Calculated properties

a-InGaZnO (In:Ga:Zn = 3:1:1), O atom (bonded to 2 In and 1 Ga; 3.58 Å from the defect) at an O vacancy (charge +2; the missing O was bonded to 3 In and 1 Zn; nearest metals Zn at 2.1 Å, In at 2.3 Å, In at 2.4 Å, In at 2.6 Å and Ga at 3.8 Å) | DFT (r2SCAN) (remark: not checked against measurements; a learned potential made the glass; without the cell's charged background, about 0.2 eV higher per unit of positive charge; with the core hole its sign may differ) | initial-state O 1s binding-energy shift (relative to its element's mean in the defect-free film) 0.44 eV | initial-state O 1s binding-energy shift (relative to the same atom without the defect) 0.29 eV
the reaction Ru(C6H6)(tmm)* → Ru(tmm)* + C6H6* on Ru(0001) precovered with 10.1 O per nm², 1.59 nm² cell, tmm: trimethylenemethane | harmonic transition-state theory on r²SCAN+rVV10//rev-vdW-DF2 (remark: the same calculation in rev-vdW-DF2 missed its lab check on clean surfaces' barriers; the path may rise further; only an estimate, as no saddle converged; may be too fast, as any rise to the separated fragments isn't counted) | log10 of the forward rate constant in s⁻¹ (200 °C) 4.8 | log10 of the forward rate constant in s⁻¹ (300 °C) 6.2 | log10 of the forward rate constant in s⁻¹ (400 °C) 7.2 | log10 of the reaction probability per collision from the gas (300 °C, if the layer doesn't block it) -0.2